Simulation summary

## double perovskite Ba₂MgWO₆
DFT-HSE06 results
enthalpy of formation: -2.79 eV/atom

## zinc-blende InBi
r²SCAN+rVV10 results
enthalpy of formation: -0.04 eV/atom